Simulation summary

When a neutral Si-on-Pd antisite (next to 4 Ge, 4 Ni, 4 Pd and 1 Si) in Pd2Ni2GeSi (space group P4mm) (24-atom cell) is calculated with HSE06 hybrid DFT, the average DOS within approximately ±0.4 eV of the Fermi level is 0.251 states/eV per atom.
We ran r2SCAN meta-GGA on a Zr atom occupying a vanadium lattice site in C15 Laves phase TaV2 (1 in 16) and found that its average DOS within approximately ±0.4 eV of the Fermi level is 1.148 states/eV per atom.
We ran DFT-LDA on a neutral Nb vacancy in LaNb2Al4 (space group I4/mmm) (28-atom cell) and found that its average DOS within approximately ±0.4 eV of the Fermi level is 0.703 states/eV per atom.
We ran DFT (PBEsol) on a neutral Y vacancy in YIn3Te4 (space group R-3m) (32-atom cell) and found that its average DOS within approximately ±0.4 eV of the Fermi level is 0.357 states/eV per atom.
We ran HISS on a neutral Pt vacancy in rhombohedral PtAl4Si (space group R-3m) (24-atom cell) and found that its average DOS within approximately ±0.4 eV of the Fermi level is 0.249 states/eV per atom.
When a Pt atom occupying a Co lattice site in monoclinic Ta2CoSi2 (space group C2/m) (1 in 6) is calculated with DFT (PBEsol), the average DOS within approximately ±0.4 eV of the Fermi level is 0.483 states/eV per atom.
We ran HSE06 hybrid DFT on a neutral Hf antisite on the Zr site (site 1 of 4) in monoclinic Hf3Zr4TiN8 (space group Cm) (48-atom cell) and found that its average DOS within approximately ±0.4 eV of the Fermi level is 0.290 states/eV per atom.
We ran r2SCAN meta-GGA on a neutral Pt vacancy (next to 3 Al, 4 Pt, 3 Sc and 1 Y) in YScPt4Al2 (space group P-6m2) (32-atom cell) and found that its average DOS within approximately ±0.4 eV of the Fermi level is 0.498 states/eV per atom.
When a neutral Pt antisite on the Si site in hexagonal TiPtSi (space group P63mc) (36-atom cell) is calculated with HSE06 hybrid DFT, the average DOS within approximately ±0.4 eV of the Fermi level is 0.281 states/eV per atom.
When the neutral H interstitial in orthorhombic NbMoS2Se2 (space group Pmm2) (24-atom cell) is calculated with SG4, the average DOS within approximately ±0.4 eV of the Fermi level is 0.399 states/eV per atom.
We ran r2SCAN meta-GGA on a neutral Co antisite on the Hf site in monoclinic Hf2Co3Si4 (space group P21/c) (36-atom cell) and found that its average DOS within approximately ±0.4 eV of the Fermi level is 0.434 states/eV per atom, its spin polarization near the Fermi level is 0.41 %, its net magnetic moment of the simulation cell (spin only) is 1.97 μ_B and its largest local magnetic moment (spin contribution) is 1.683 μ_B.
When orthorhombic TaNiSi (space group Pnma) is calculated with HISS, the average DOS within approximately ±0.4 eV of the Fermi level is 0.363 states/eV per atom.
When a Co atom occupying a Ru lattice site (site 1 of 2) in nine-layer rhombohedral barium ruthenate (16.7% Co) is calculated with r2SCAN meta-GGA (remark: doubtful), the average DOS within approximately ±0.4 eV of the Fermi level is 0.323 states/eV per atom, the spin polarization near the Fermi level is 26.43 %, the net magnetic moment of the simulation cell (spin only) is 2.927 μ_B and the largest local magnetic moment (spin contribution) is 1.430 μ_B.
When a neutral P antisite on the S site (site 1 of 2) in monoclinic La6SiP2S3 (space group C2/m) (36-atom cell) is calculated with r2SCAN meta-GGA, the average DOS within approximately ±0.4 eV of the Fermi level is 0.301 states/eV per atom.
We ran DFT-LDA on a Fe atom occupying a Sn lattice site in alpha-tin monoxide (space group P4/nmm) (1 in 16) and found that its average DOS within approximately ±0.4 eV of the Fermi level is 0.132 states/eV per atom, its spin polarization near the Fermi level is -56.38 %, its net magnetic moment of the simulation cell (spin only) is 4.003 μ_B and its largest local magnetic moment (spin contribution) is 3.405 μ_B.
We ran DFT-LDA on trigonal Hf3Se2Te4 (space group P3m1) (remark: doubtful) and found that its average DOS within approximately ±0.4 eV of the Fermi level is 0.239 states/eV per atom.